Relaxed structures from a DFT study of these cases:
- WOCl4 adsorbed on a full inhibitor layer of aniline (bound by aniline → C6H6N* + ½ H2; 2.7 per nm²) on bare W(110)
- the reaction WOCl4 → WOCl3* + Cl* at a full inhibitor layer of aniline (bound by aniline → C6H6N* + ½ H2; 2.7 per nm²) on bare W(110)
- the reaction [C6H6N]* + WOCl4 → Cl* + [C6H6N]WOCl3* at a full inhibitor layer of aniline (bound by aniline → C6H6N* + ½ H2; 2.7 per nm²) on bare W(110)
- WOCl4 adsorbed on a full inhibitor layer of aniline (bound by aniline → C6H6N* + ½ H2; 2.7 per nm²), less one molecule per cell, on bare W(110)
- the reaction WOCl4 → WOCl3* + Cl* at a full inhibitor layer of aniline (bound by aniline → C6H6N* + ½ H2; 2.7 per nm²), less one molecule per cell, on bare W(110)

They can include metastable forms and reference structures, such as a clean host or a free molecule. Learned potentials proposed many of the starting structures, and made any amorphous part.

A slab (C24Cl4H24N4OW85), relaxed in r2SCAN+rVV10 with the first 42 atoms held:
142
Lattice="12.9382 0 0 -5.9863 11.47 0 0 0 27.5" pbc="T T F"
W 3.862 0.273 6
W 11.586 0.819 6
W 6.373 1.365 6
W 1.159 1.912 6
W 8.883 2.458 6
W 3.669 3.004 6
W -1.545 3.55 6
W 6.179 4.096 6
W 0.965 4.643 6
W 8.69 5.189 6
W 3.476 5.735 6
W -1.738 6.281 6
W 5.986 6.827 6
W 0.772 7.374 6
W 8.497 7.92 6
W 3.283 8.466 6
W -1.931 9.012 6
W 5.793 9.558 6
W 0.579 10.104 6
W -4.635 10.651 6
W 3.09 11.197 6
W 0 0 8.235
W 7.724 0.546 8.235
W 2.51 1.092 8.235
W 10.235 1.639 8.235
W 5.021 2.185 8.235
W -0.193 2.731 8.235
W 7.531 3.277 8.235
W 2.317 3.823 8.235
W 10.042 4.37 8.235
W 4.828 4.916 8.235
W -0.386 5.462 8.235
W 7.338 6.008 8.235
W 2.124 6.554 8.235
W -3.09 7.101 8.235
W 4.635 7.647 8.235
W -0.579 8.193 8.235
W 7.145 8.739 8.235
W 1.931 9.285 8.235
W -3.283 9.832 8.235
W 4.441 10.378 8.235
W -0.772 10.924 8.235
W 3.87 0.271 10.444
W 0.758 7.402 10.436
W 3.288 8.453 10.442
W 0.587 10.105 10.432
W 3.116 11.17 10.418
W 11.592 0.839 10.462
W 6.351 1.366 10.462
W 1.154 1.917 10.528
W 8.89 2.465 10.475
W 3.639 3.011 10.484
W -1.549 3.554 10.453
W 6.201 4.078 10.459
W 0.964 4.647 10.498
W 8.696 5.186 10.473
W 3.46 5.744 10.484
W -1.752 6.289 10.48
W 5.995 6.82 10.462
W 8.491 7.923 10.49
W -1.934 9.02 10.486
W 5.809 9.553 10.519
W -4.628 10.652 10.506
W 7.848 0.539 12.565
W 10.264 1.715 12.603
W 4.845 4.867 12.637
W -0.391 5.521 12.568
W -0.594 8.239 12.641
W -3.283 9.801 12.646
W 4.404 10.418 12.586
W 2.635 1.064 12.701
W 5.035 2.158 12.659
W -0.174 2.763 12.685
W 7.51 3.286 12.716
W 9.988 4.366 12.669
W 7.297 5.997 12.652
W 2.073 6.569 12.658
W -3.054 7.105 12.705
W 4.617 7.632 12.711
W 7.096 8.732 12.71
W 1.922 9.25 12.665
W -0.689 10.927 12.697
W 12.798 0.008 12.825
W 2.282 3.906 12.862
N 6.309 2.183 14.354
N 2.653 5.575 14.417
N -2.917 5.672 14.429
N 1.012 3.117 14.452
C 6.655 0.792 14.552
C 4.028 5.994 14.585
C -5.074 10.379 14.633
C 2.495 10.576 14.649
C -3.724 11.05 14.591
C 8.066 0.51 14.729
C 1.024 1.716 14.678
C 2.305 1.041 14.818
C 4.976 4.92 14.815
C 6.39 5.276 14.821
C 5.796 7.699 14.828
C 1.543 9.506 14.838
C 0.12 9.866 14.795
C -0.337 11.242 14.84
H 9.169 5.43 14.929
C 6.821 6.645 14.862
C 4.389 7.37 14.882
C -0.21 1.064 15.012
H 7.906 9.352 15.006
H 3.516 10.393 15.013
H -1.066 7.443 15.051
H -2.939 10.51 15.129
C 6.698 11.128 15.075
H 8.706 1.24 15.212
H 6.091 2.662 15.23
H 0.608 3.66 15.214
H 11.883 1.654 15.346
H 7.056 4.553 15.28
C -1.827 5.487 15.331
H 2.102 5.552 15.276
H 6.049 8.624 15.33
H -0.549 9.168 15.288
H 4.632 4.068 15.394
H 7.724 6.862 15.425
H 3.694 8.021 15.397
H 4.798 0.035 15.456
H 3.011 1.457 15.533
C -0.88 6.492 15.536
H 1.823 8.675 15.473
H 5.862 10.635 15.552
H 10.462 3.537 15.968
C -1.735 4.317 16.102
C 0.133 6.342 16.488
H 0.816 7.164 16.676
C -0.74 4.174 17.054
Cl 8.121 3.449 17.229
C 0.208 5.186 17.248
Cl 10.083 0.931 17.534
Cl 5.587 1.611 17.72
H -0.714 3.275 17.659
H 0.972 5.079 18.008
Cl 1.526 10.519 18.022
W 7.86 1.33 18.204
O 7.975 1.614 19.845

A slab (C24Cl4H24N4OW85), relaxed in r2SCAN+rVV10 with the first 42 atoms held:
142
Lattice="12.9382 0 0 -5.9863 11.47 0 0 0 27.5" pbc="T T F"
W 3.862 0.273 6
W 11.586 0.819 6
W 6.373 1.365 6
W 1.159 1.912 6
W 8.883 2.458 6
W 3.669 3.004 6
W -1.545 3.55 6
W 6.179 4.096 6
W 0.965 4.643 6
W 8.69 5.189 6
W 3.476 5.735 6
W -1.738 6.281 6
W 5.986 6.827 6
W 0.772 7.374 6
W 8.497 7.92 6
W 3.283 8.466 6
W -1.931 9.012 6
W 5.793 9.558 6
W 0.579 10.104 6
W -4.635 10.651 6
W 3.09 11.197 6
W 0 0 8.235
W 7.724 0.546 8.235
W 2.51 1.092 8.235
W 10.235 1.639 8.235
W 5.021 2.185 8.235
W -0.193 2.731 8.235
W 7.531 3.277 8.235
W 2.317 3.823 8.235
W 10.042 4.37 8.235
W 4.828 4.916 8.235
W -0.386 5.462 8.235
W 7.338 6.008 8.235
W 2.124 6.554 8.235
W -3.09 7.101 8.235
W 4.635 7.647 8.235
W -0.579 8.193 8.235
W 7.145 8.739 8.235
W 1.931 9.285 8.235
W -3.283 9.832 8.235
W 4.441 10.378 8.235
W -0.772 10.924 8.235
W 3.87 0.272 10.44
W 0.758 7.404 10.438
W 3.287 8.451 10.445
W 0.589 10.106 10.429
W 3.117 11.17 10.421
W 11.593 0.84 10.466
W 6.352 1.366 10.462
W 1.153 1.916 10.525
W 8.893 2.468 10.482
W 3.638 3.012 10.48
W -1.552 3.553 10.454
W 6.202 4.077 10.463
W 0.963 4.648 10.498
W 8.694 5.184 10.481
W 3.459 5.744 10.485
W -1.753 6.287 10.479
W 5.994 6.819 10.464
W 8.49 7.92 10.49
W -1.932 9.022 10.478
W 5.808 9.553 10.518
W -4.63 10.653 10.502
W 7.852 0.537 12.569
W 10.27 1.715 12.606
W 4.844 4.863 12.637
W -0.39 5.521 12.562
W -0.605 8.232 12.642
W -3.287 9.8 12.635
W 4.407 10.415 12.587
W 2.64 1.055 12.701
W 5.034 2.156 12.656
W -0.175 2.773 12.683
W 7.514 3.28 12.717
W 10.001 4.374 12.699
W 7.289 5.99 12.662
W 2.063 6.564 12.674
W -3.061 7.121 12.694
W 4.616 7.626 12.713
W 7.094 8.734 12.704
W 1.925 9.244 12.669
W -0.688 10.928 12.688
W 12.805 0.014 12.826
W 2.284 3.898 12.854
N 6.302 2.133 14.341
N 1.038 3.082 14.438
N 2.648 5.566 14.428
N -2.983 5.739 14.419
C 6.64 0.733 14.543
C 4.024 5.983 14.594
C -5.054 10.351 14.623
C -3.701 11.019 14.587
C 8.049 0.456 14.74
C 1.048 1.679 14.667
C 0.128 9.79 14.695
C 2.494 10.53 14.69
C 2.331 1.009 14.817
C 4.97 4.908 14.825
C 5.793 7.686 14.832
C 1.551 9.453 14.839
C -0.355 11.171 14.814
C 6.382 5.259 14.866
H 9.075 5.56 14.898
C 6.811 6.624 14.881
C 4.385 7.36 14.884
C -0.184 1.033 15.022
H 7.92 9.322 14.99
H -0.542 9.03 15.104
H 3.51 10.358 15.062
H -2.916 10.479 15.124
C 6.723 11.099 15.078
H 8.69 1.207 15.187
H 6.121 2.618 15.223
H 0.695 3.645 15.211
H 7.047 4.537 15.334
H 2.103 5.552 15.29
H 6.046 8.611 15.335
H 11.911 1.617 15.375
H -1.338 3.942 15.442
H 4.618 4.043 15.378
C -1.992 5.963 15.435
H 7.716 6.851 15.438
H 3.691 8.01 15.4
H 3.032 1.424 15.537
H 1.796 8.61 15.475
H -1.18 11.408 15.478
H 5.887 10.605 15.553
H -2.575 7.996 15.756
C -1.171 4.924 15.869
C -1.901 7.203 16.071
Cl 8.886 3.327 16.746
C -0.238 5.138 16.884
C -0.963 7.421 17.072
H 0.355 4.309 17.258
Cl 10.248 0.519 17.454
C -0.114 6.392 17.47
H -0.893 8.394 17.546
Cl 5.988 2.215 17.577
W 8.178 1.473 18.012
Cl 1.325 10.795 18.039
H 0.607 6.559 18.261
O 8.397 1.909 19.609

A slab (C24Cl4H24N4OW85, net moment 1 μB), relaxed in r2SCAN+rVV10 with the first 42 atoms held:
142
Lattice="12.9382 0 0 -5.9863 11.47 0 0 0 27.5" pbc="T T F"
W 3.862 0.273 6
W 11.586 0.819 6
W 6.373 1.365 6
W 1.159 1.912 6
W 8.883 2.458 6
W 3.669 3.004 6
W -1.545 3.55 6
W 6.179 4.096 6
W 0.965 4.643 6
W 8.69 5.189 6
W 3.476 5.735 6
W -1.738 6.281 6
W 5.986 6.827 6
W 0.772 7.374 6
W 8.497 7.92 6
W 3.283 8.466 6
W -1.931 9.012 6
W 5.793 9.558 6
W 0.579 10.104 6
W -4.635 10.651 6
W 3.09 11.197 6
W 0 0 8.235
W 7.724 0.546 8.235
W 2.51 1.092 8.235
W 10.235 1.639 8.235
W 5.021 2.185 8.235
W -0.193 2.731 8.235
W 7.531 3.277 8.235
W 2.317 3.823 8.235
W 10.042 4.37 8.235
W 4.828 4.916 8.235
W -0.386 5.462 8.235
W 7.338 6.008 8.235
W 2.124 6.554 8.235
W -3.09 7.101 8.235
W 4.635 7.647 8.235
W -0.579 8.193 8.235
W 7.145 8.739 8.235
W 1.931 9.285 8.235
W -3.283 9.832 8.235
W 4.441 10.378 8.235
W -0.772 10.924 8.235
W 3.87 0.271 10.445
W 0.757 7.401 10.436
W 3.288 8.453 10.441
W 0.586 10.105 10.431
W 3.117 11.169 10.416
W 11.592 0.839 10.463
W 6.35 1.367 10.46
W 1.154 1.917 10.528
W 8.89 2.465 10.475
W 3.638 3.012 10.483
W -1.548 3.553 10.454
W 6.201 4.079 10.46
W 0.964 4.647 10.499
W 8.696 5.186 10.473
W 3.459 5.743 10.484
W -1.752 6.289 10.481
W 5.995 6.82 10.462
W 8.491 7.922 10.49
W -1.935 9.02 10.487
W 5.81 9.553 10.519
W -4.628 10.651 10.507
W 7.847 0.539 12.558
W 10.263 1.714 12.605
W 4.846 4.868 12.637
W -0.391 5.522 12.571
W -0.594 8.241 12.644
W -3.285 9.801 12.647
W 4.403 10.417 12.586
W 2.635 1.063 12.702
W 5.034 2.16 12.66
W -0.174 2.763 12.685
W 7.509 3.287 12.716
W 9.989 4.365 12.669
W 7.298 5.996 12.652
W 2.073 6.569 12.658
W -3.054 7.105 12.704
W 4.616 7.632 12.709
W 7.096 8.731 12.714
W 1.921 9.25 12.66
W -0.687 10.929 12.697
W 12.799 0.008 12.824
W 2.283 3.905 12.862
N 6.31 2.183 14.349
N 1.014 3.116 14.449
N 2.651 5.575 14.416
N -2.906 5.67 14.424
C 6.654 0.791 14.544
C 4.025 5.996 14.585
C -5.071 10.378 14.634
C 2.493 10.574 14.644
C -3.72 11.05 14.592
C 8.066 0.508 14.718
C 1.027 1.715 14.677
C 2.309 1.04 14.818
C 4.975 4.926 14.816
C 6.388 5.285 14.822
C 5.788 7.708 14.835
C 1.538 9.508 14.833
C 0.116 9.87 14.798
C -0.337 11.244 14.84
H 9.185 5.429 14.937
C 6.815 6.655 14.862
C 4.383 7.373 14.881
C -0.207 1.063 15.012
H -1.073 7.458 15.047
H 7.909 9.352 15.009
H 3.51 10.392 15.017
H -2.935 10.511 15.131
C 6.702 11.127 15.075
H 8.702 1.235 15.211
H 6.106 2.657 15.232
H 0.611 3.658 15.213
H 7.055 4.566 15.286
C -1.805 5.49 15.317
H 2.099 5.555 15.275
H 6.032 8.632 15.344
H -0.551 9.177 15.301
H 11.887 1.65 15.354
H 4.636 4.073 15.396
H 7.72 6.871 15.423
H 3.685 8.022 15.395
H 4.802 0.044 15.459
H 3.012 1.457 15.534
C -0.87 6.505 15.522
H 1.819 8.676 15.465
H 5.866 10.638 15.556
H 10.504 3.533 15.954
C -1.699 4.318 16.084
C 0.144 6.368 16.478
H 0.813 7.199 16.673
C -0.705 4.188 17.039
Cl 8.18 3.43 17.135
C 0.23 5.211 17.236
Cl 10.113 0.862 17.458
H -0.672 3.289 17.645
Cl 5.605 1.644 17.679
H 0.991 5.115 18.002
Cl 1.503 10.502 17.99
W 7.891 1.32 18.17
O 8.028 1.62 19.808

A slab (C24Cl4H24N4OW85), relaxed in r2SCAN+rVV10 with the first 42 atoms held:
142
Lattice="12.9382 0 0 -5.9863 11.47 0 0 0 27.5" pbc="T T F"
W 3.862 0.273 6
W 11.586 0.819 6
W 6.373 1.365 6
W 1.159 1.912 6
W 8.883 2.458 6
W 3.669 3.004 6
W -1.545 3.55 6
W 6.179 4.096 6
W 0.965 4.643 6
W 8.69 5.189 6
W 3.476 5.735 6
W -1.738 6.281 6
W 5.986 6.827 6
W 0.772 7.374 6
W 8.497 7.92 6
W 3.283 8.466 6
W -1.931 9.012 6
W 5.793 9.558 6
W 0.579 10.104 6
W -4.635 10.651 6
W 3.09 11.197 6
W 0 0 8.235
W 7.724 0.546 8.235
W 2.51 1.092 8.235
W 10.235 1.639 8.235
W 5.021 2.185 8.235
W -0.193 2.731 8.235
W 7.531 3.277 8.235
W 2.317 3.823 8.235
W 10.042 4.37 8.235
W 4.828 4.916 8.235
W -0.386 5.462 8.235
W 7.338 6.008 8.235
W 2.124 6.554 8.235
W -3.09 7.101 8.235
W 4.635 7.647 8.235
W -0.579 8.193 8.235
W 7.145 8.739 8.235
W 1.931 9.285 8.235
W -3.283 9.832 8.235
W 4.441 10.378 8.235
W -0.772 10.924 8.235
W 11.595 0.835 10.449
W 0.758 7.398 10.433
W 3.283 8.451 10.437
W 0.586 10.105 10.433
W 3.115 11.182 10.429
W 3.857 0.287 10.465
W 6.358 1.368 10.477
W 1.157 1.914 10.535
W 8.887 2.465 10.51
W 3.64 3.013 10.478
W -1.552 3.55 10.465
W 6.197 4.071 10.457
W 0.966 4.647 10.49
W 8.696 5.171 10.498
W 3.459 5.746 10.482
W -1.751 6.282 10.468
W 5.997 6.818 10.456
W 8.489 7.924 10.472
W -1.928 9.027 10.467
W 5.804 9.552 10.51
W -4.63 10.652 10.496
W 7.825 0.485 12.637
W 10.245 1.673 12.62
W 4.858 4.868 12.618
W -0.378 5.516 12.578
W 7.295 6.001 12.638
W -0.611 8.223 12.631
W 1.928 9.234 12.648
W -3.292 9.8 12.614
W 4.402 10.42 12.581
W 2.596 1.047 12.745
W 5.028 2.162 12.659
W -0.154 2.764 12.665
W 10.051 4.438 12.73
W 2.079 6.552 12.662
W -3.063 7.155 12.655
W 4.613 7.644 12.692
W 7.087 8.712 12.718
W -0.702 10.92 12.693
W 7.517 3.218 12.788
W 2.313 3.888 12.838
W 6.802 11.467 12.802
N 6.167 2.037 14.415
N 1.088 3.045 14.412
N 2.725 5.535 14.392
N -2.982 5.934 14.406
C -3.773 10.928 14.516
C 6.485 0.62 14.562
C 1.098 1.63 14.593
C 4.087 5.993 14.575
C -5.147 10.324 14.596
Cl 9.486 3.024 14.684
C -0.02 9.672 14.664
C 7.894 0.341 14.794
H 3.264 1.382 14.756
C 5.093 4.982 14.801
C 5.748 7.796 14.824
C 1.406 9.335 14.832
C 2.337 10.42 14.764
C -0.506 11.054 14.828
C -0.192 1.053 14.921
H -0.721 4.644 14.867
C 6.484 5.405 14.866
H 9.07 5.803 14.885
C 6.827 6.798 14.861
C 4.364 7.384 14.86
H 7.803 9.311 15.002
H -3.019 10.258 14.959
C 6.668 11.126 15.041
C 2.308 0.859 15.093
H -0.704 8.909 15.059
H 3.348 10.243 15.14
H 11.971 1.694 15.322
H 5.992 2.523 15.295
H 0.841 3.558 15.257
H 4.778 4.091 15.323
H 2.2 5.467 15.261
H 5.939 8.725 15.344
H 8.46 1.041 15.389
H 7.17 4.734 15.376
C -2.016 6.243 15.41
H 7.721 7.084 15.407
H 3.626 7.988 15.37
H 1.638 8.457 15.424
C -0.836 5.512 15.527
H 5.808 10.67 15.512
H -1.35 11.261 15.48
H -3.182 7.85 16.24
C -2.274 7.263 16.33
C 0.062 5.781 16.561
H 0.933 5.15 16.716
Cl 3.215 3.258 16.871
W 2.322 1.128 17.287
C -1.367 7.548 17.34
C -0.194 6.805 17.462
Cl -3.817 10.261 17.484
O 0.757 1.567 17.723
H -1.584 8.351 18.035
H 0.498 7.003 18.271
Cl 3.86 0.99 19.015

A slab (C24Cl4H24N4OW85, net moment 1 μB), relaxed in r2SCAN+rVV10 with the first 42 atoms held:
142
Lattice="12.9382 0 0 -5.9863 11.47 0 0 0 27.5" pbc="T T F"
W 3.862 0.273 6
W 11.586 0.819 6
W 6.373 1.365 6
W 1.159 1.912 6
W 8.883 2.458 6
W 3.669 3.004 6
W -1.545 3.55 6
W 6.179 4.096 6
W 0.965 4.643 6
W 8.69 5.189 6
W 3.476 5.735 6
W -1.738 6.281 6
W 5.986 6.827 6
W 0.772 7.374 6
W 8.497 7.92 6
W 3.283 8.466 6
W -1.931 9.012 6
W 5.793 9.558 6
W 0.579 10.104 6
W -4.635 10.651 6
W 3.09 11.197 6
W 0 0 8.235
W 7.724 0.546 8.235
W 2.51 1.092 8.235
W 10.235 1.639 8.235
W 5.021 2.185 8.235
W -0.193 2.731 8.235
W 7.531 3.277 8.235
W 2.317 3.823 8.235
W 10.042 4.37 8.235
W 4.828 4.916 8.235
W -0.386 5.462 8.235
W 7.338 6.008 8.235
W 2.124 6.554 8.235
W -3.09 7.101 8.235
W 4.635 7.647 8.235
W -0.579 8.193 8.235
W 7.145 8.739 8.235
W 1.931 9.285 8.235
W -3.283 9.832 8.235
W 4.441 10.378 8.235
W -0.772 10.924 8.235
W 11.594 0.835 10.448
W 0.757 7.397 10.433
W 3.284 8.451 10.435
W 0.586 10.105 10.431
W 3.115 11.183 10.428
W 3.858 0.287 10.464
W 6.358 1.369 10.477
W 1.157 1.914 10.534
W 8.887 2.465 10.512
W 3.641 3.013 10.477
W -1.551 3.55 10.467
W 6.197 4.071 10.457
W 0.966 4.648 10.491
W 8.697 5.171 10.497
W 3.46 5.747 10.482
W -1.751 6.283 10.469
W 5.997 6.819 10.456
W 8.488 7.924 10.472
W -1.928 9.027 10.469
W 5.804 9.553 10.511
W -4.63 10.652 10.497
W 7.824 0.484 12.639
W 10.244 1.673 12.62
W 4.858 4.867 12.621
W -0.377 5.517 12.579
W 7.294 6.001 12.636
W -0.609 8.224 12.635
W 1.927 9.234 12.643
W -3.292 9.799 12.613
W 4.4 10.42 12.582
W 2.593 1.047 12.74
W 5.029 2.162 12.657
W -0.15 2.763 12.668
W 10.049 4.438 12.729
W 2.077 6.552 12.662
W -3.061 7.154 12.655
W 4.611 7.646 12.689
W 7.086 8.709 12.726
W -0.703 10.922 12.692
W 7.516 3.219 12.789
W 2.317 3.891 12.831
W 6.796 11.463 12.805
N 6.161 2.04 14.415
N 1.097 3.057 14.412
N 2.733 5.534 14.389
N -2.981 5.934 14.406
C -3.793 10.942 14.512
C 6.477 0.622 14.561
C 1.098 1.644 14.592
C 4.093 5.999 14.574
C -5.167 10.34 14.597
Cl 9.48 3.023 14.682
C -0.035 9.675 14.668
C 7.885 0.339 14.795
H 3.261 1.384 14.76
C 5.106 4.996 14.803
C 5.739 7.816 14.824
C 1.391 9.334 14.827
C 2.325 10.416 14.759
C -0.516 11.058 14.829
C -0.198 1.075 14.914
H -0.724 4.637 14.867
C 6.496 5.43 14.858
H 9.071 5.805 14.884
C 6.827 6.829 14.852
C 4.359 7.393 14.858
H -3.037 10.26 14.939
H 7.784 9.329 15.006
C 6.649 11.147 15.039
C 2.303 0.868 15.083
H -0.721 8.918 15.068
H 3.335 10.237 15.136
H 11.969 1.723 15.314
H 5.982 2.524 15.295
H 0.856 3.572 15.257
H 4.798 4.108 15.336
H 2.212 5.452 15.26
H 5.921 8.746 15.346
H 8.452 1.034 15.395
H 7.184 4.769 15.378
C -2.014 6.239 15.411
H 7.718 7.118 15.4
H 3.614 7.991 15.365
H 1.623 8.456 15.42
C -0.835 5.505 15.527
H 5.789 10.7 15.517
H -1.362 11.269 15.476
H -3.176 7.848 16.241
C -2.27 7.259 16.332
C 0.064 5.772 16.56
H 0.934 5.14 16.716
Cl 3.234 3.24 16.871
W 2.33 1.107 17.312
C -1.361 7.542 17.341
C -0.189 6.797 17.461
Cl -3.776 10.23 17.49
O 0.765 1.543 17.75
H -1.576 8.346 18.035
H 0.503 6.994 18.27
Cl 3.872 0.987 19.04

A slab (C24Cl4H24N4OW85), relaxed in r2SCAN+rVV10 with the first 42 atoms held:
142
Lattice="12.9382 0 0 -5.9863 11.47 0 0 0 27.5" pbc="T T F"
W 3.862 0.273 6
W 11.586 0.819 6
W 6.373 1.365 6
W 1.159 1.912 6
W 8.883 2.458 6
W 3.669 3.004 6
W -1.545 3.55 6
W 6.179 4.096 6
W 0.965 4.643 6
W 8.69 5.189 6
W 3.476 5.735 6
W -1.738 6.281 6
W 5.986 6.827 6
W 0.772 7.374 6
W 8.497 7.92 6
W 3.283 8.466 6
W -1.931 9.012 6
W 5.793 9.558 6
W 0.579 10.104 6
W -4.635 10.651 6
W 3.09 11.197 6
W 0 0 8.235
W 7.724 0.546 8.235
W 2.51 1.092 8.235
W 10.235 1.639 8.235
W 5.021 2.185 8.235
W -0.193 2.731 8.235
W 7.531 3.277 8.235
W 2.317 3.823 8.235
W 10.042 4.37 8.235
W 4.828 4.916 8.235
W -0.386 5.462 8.235
W 7.338 6.008 8.235
W 2.124 6.554 8.235
W -3.09 7.101 8.235
W 4.635 7.647 8.235
W -0.579 8.193 8.235
W 7.145 8.739 8.235
W 1.931 9.285 8.235
W -3.283 9.832 8.235
W 4.441 10.378 8.235
W -0.772 10.924 8.235
W 3.868 0.26 10.443
W 11.59 0.832 10.435
W 6.204 4.096 10.421
W 0.771 7.404 10.446
W 6.366 1.357 10.465
W 1.156 1.908 10.531
W 8.888 2.467 10.468
W 3.664 2.996 10.505
W -1.551 3.546 10.46
W 0.973 4.634 10.489
W 8.712 5.193 10.481
W 3.468 5.738 10.494
W -1.743 6.283 10.477
W 5.993 6.825 10.464
W 8.487 7.919 10.468
W 3.27 8.452 10.45
W -1.933 9.017 10.465
W 5.793 9.558 10.511
W 0.576 10.111 10.456
W -4.633 10.65 10.495
W 3.082 11.183 10.468
W 10.226 1.656 12.569
W 5.021 2.183 12.604
W 7.533 3.251 12.584
W 4.905 4.847 12.649
W -0.38 5.486 12.557
W 7.295 6.036 12.649
W 2.112 6.523 12.638
W -3.312 9.787 12.598
W 4.413 10.403 12.586
W 7.713 0.516 12.679
W 2.594 1.036 12.711
W -0.161 2.75 12.682
W 10.05 4.417 12.748
W -3.062 7.125 12.667
W 4.622 7.64 12.72
W -0.582 8.21 12.667
W 7.081 8.734 12.705
W -0.776 10.95 12.703
W 12.77 0.01 12.817
W 1.938 9.257 12.75
W 2.294 3.872 12.894
N 2.658 5.518 14.424
N -3.003 5.881 14.436
N 1.026 3.067 14.467
Cl 9.338 2.885 14.629
C 4.037 5.913 14.6
C -5.207 10.356 14.584
C -3.834 10.974 14.579
C 0.992 1.663 14.678
C 1.82 10.846 14.712
C 6.556 0.142 14.813
C 2.24 0.952 14.826
H 6.494 2.194 14.775
C 4.986 4.846 14.827
C 6.394 5.223 14.797
C 0.535 8.716 14.76
C -0.706 9.479 14.753
H -0.709 4.688 14.853
H 9.022 5.772 14.865
C 6.821 6.595 14.872
C 4.399 7.283 14.888
C 5.79 7.639 14.859
H 7.75 9.307 14.904
C 1.795 9.408 14.918
C -0.679 10.903 14.922
C -0.276 1.058 14.99
C 6.581 11.122 15.046
H -1.594 8.977 15.12
H -3.098 10.395 15.14
H 2.701 11.341 15.11
H 7.076 4.486 15.209
H 0.495 7.719 15.182
H 11.834 1.68 15.309
H 0.698 3.601 15.267
H 2.105 5.551 15.279
H 4.667 3.976 15.391
H 3.693 7.916 15.397
H 6.021 8.554 15.391
H 2.966 1.357 15.523
N 6.608 1.412 15.461
C -2.098 6.146 15.5
H 7.691 6.809 15.486
H 5.716 10.643 15.49
H -1.464 11.398 15.474
C -0.886 5.468 15.602
H 2.502 9.007 15.631
H -3.381 7.598 16.431
C -2.441 7.059 16.503
C -0.042 5.678 16.691
H 0.867 5.096 16.81
Cl 4.373 2.221 17.342
W 6.71 1.821 17.36
O 7.238 3.419 17.402
Cl 8.743 0.667 17.515
C -1.589 7.285 17.576
C -0.385 6.595 17.678
H -1.869 7.999 18.34
H 0.267 6.754 18.527
Cl 6.286 0.921 19.456

A slab (C24Cl4H24N4OW85, net moment 1 μB), relaxed in r2SCAN+rVV10 with the first 42 atoms held:
142
Lattice="12.9382 0 0 -5.9863 11.47 0 0 0 27.5" pbc="T T F"
W 3.862 0.273 6
W 11.586 0.819 6
W 6.373 1.365 6
W 1.159 1.912 6
W 8.883 2.458 6
W 3.669 3.004 6
W -1.545 3.55 6
W 6.179 4.096 6
W 0.965 4.643 6
W 8.69 5.189 6
W 3.476 5.735 6
W -1.738 6.281 6
W 5.986 6.827 6
W 0.772 7.374 6
W 8.497 7.92 6
W 3.283 8.466 6
W -1.931 9.012 6
W 5.793 9.558 6
W 0.579 10.104 6
W -4.635 10.651 6
W 3.09 11.197 6
W 0 0 8.235
W 7.724 0.546 8.235
W 2.51 1.092 8.235
W 10.235 1.639 8.235
W 5.021 2.185 8.235
W -0.193 2.731 8.235
W 7.531 3.277 8.235
W 2.317 3.823 8.235
W 10.042 4.37 8.235
W 4.828 4.916 8.235
W -0.386 5.462 8.235
W 7.338 6.008 8.235
W 2.124 6.554 8.235
W -3.09 7.101 8.235
W 4.635 7.647 8.235
W -0.579 8.193 8.235
W 7.145 8.739 8.235
W 1.931 9.285 8.235
W -3.283 9.832 8.235
W 4.441 10.378 8.235
W -0.772 10.924 8.235
W 3.868 0.257 10.437
W 6.21 4.095 10.427
W 0.767 7.4 10.435
W 11.586 0.83 10.454
W 6.378 1.342 10.473
W 1.15 1.907 10.533
W 8.89 2.465 10.486
W 3.663 2.995 10.495
W -1.555 3.545 10.466
W 0.972 4.635 10.485
W 8.705 5.202 10.472
W 3.467 5.742 10.481
W -1.748 6.28 10.472
W 5.988 6.826 10.456
W 8.483 7.917 10.47
W 3.275 8.456 10.453
W -1.94 9.015 10.46
W 5.793 9.558 10.511
W 0.582 10.113 10.469
W -4.631 10.652 10.49
W 3.087 11.184 10.482
W -0.375 5.488 12.547
W 10.219 1.644 12.61
W 4.991 2.167 12.579
W 7.495 3.3 12.551
W 4.88 4.842 12.634
W 2.118 6.532 12.626
W -3.307 9.791 12.61
W 4.42 10.407 12.61
W 2.611 1.036 12.719
W -0.15 2.749 12.667
W 7.304 6.024 12.678
W -3.06 7.126 12.667
W 4.645 7.624 12.736
W -0.596 8.216 12.651
W 7.091 8.747 12.673
W 1.94 9.226 12.712
W -0.758 10.937 12.688
W 12.809 0.013 12.826
W 7.716 0.577 12.772
W 10.052 4.414 12.769
W 2.277 3.883 12.888
N 2.647 5.575 14.421
N -2.958 5.9 14.429
N 1.024 3.041 14.461
C 4.046 5.913 14.579
C -5.058 10.322 14.614
C -3.707 10.99 14.599
C 1.044 1.633 14.664
Cl 10.014 2.905 14.744
C 6.344 5.012 14.748
C 0.401 8.633 14.736
C 2.323 0.976 14.837
H -0.666 4.686 14.829
C 4.912 4.768 14.8
C 5.957 7.467 14.796
C -0.719 9.552 14.755
C 2.002 10.499 14.832
H 6.369 1.843 14.893
H 9.067 5.8 14.86
C 6.898 6.338 14.866
C 4.524 7.261 14.88
C 1.745 9.102 14.922
H 7.925 9.278 14.933
C -0.484 10.967 14.91
C 0.883 11.419 14.854
C -0.191 0.983 15.013
N 7.221 1.297 15.064
H 6.968 4.203 15.128
H 0.218 7.62 15.077
H -1.647 9.157 15.141
C 6.717 11.052 15.077
H -2.95 10.459 15.174
H 2.943 10.874 15.205
H 0.679 3.553 15.267
H 2.096 5.626 15.276
H 6.283 8.365 15.31
H 11.908 1.574 15.355
H 4.532 3.919 15.356
H 4.803 0.091 15.483
C -2.044 6.154 15.485
H 3.955 7.926 15.514
H 2.426 8.47 15.463
H 5.865 10.545 15.513
H 3.023 1.396 15.553
C -0.84 5.461 15.582
H 7.711 6.462 15.58
H -3.313 7.613 16.42
C -2.376 7.069 16.49
C 0.008 5.661 16.67
H 0.91 5.067 16.787
Cl 9.687 0.624 17.091
W 7.669 1.828 17.115
Cl 5.305 2.119 17.118
O 8.174 3.43 17.15
C -1.519 7.284 17.56
C -0.323 6.579 17.66
H -1.789 8 18.327
H 0.331 6.728 18.509
Cl 7.391 1.038 19.263
